Computed values

DFT-r2SCAN run on LaAuZn [P-6m2] finished: mean Bader charge (La) = 1.53 e, mean Bader charge (Au) = -1.31 e, mean Bader charge (Zn) = -0.22 e
DFT-r2SCAN run on Nb2SiC [P63/mmc] finished: mean Bader charge (Nb) = 1.35 e, mean Bader charge (Si) = -0.89 e, mean Bader charge (C) = -1.82 e
DFT-r2SCAN run on GdBO3 [C2/c] finished: mean Bader charge (Gd) = 2.22 e, mean Bader charge (B) = 2.43 e, mean Bader charge (O) = -1.55 e
DFT-r2SCAN run on LiCa2YSe4 [P2/m] finished: mean Bader charge (Li) = 0.91 e, mean Bader charge (Ca) = 1.49 e, mean Bader charge (Y) = 1.98 e, mean Bader charge (Se) = -1.47 e
DFT-r2SCAN run on LuMn4Al8 [I4/mmm] finished: mean Bader charge (Lu) = 1.52 e, mean Bader charge (Mn) = -1.32 e, mean Bader charge (Al) = 0.47 e
DFT-r2SCAN run on Sc3SnN [Cmmm] finished: mean Bader charge (Sc) = 1.38 e, mean Bader charge (Sn) = -2.07 e, mean Bader charge (N) = -2.06 e
r2SCAN+rVV10 run on BiSe2 [C2/m] finished: mean Bader charge (Bi) = 1.10 e, mean Bader charge (Se) = -0.55 e
DFT-r2SCAN run on Y4Sn2Sb [I-42d] finished: mean Bader charge (Y) = 1.54 e, mean Bader charge (Sn) = -2.11 e, mean Bader charge (Sb) = -1.95 e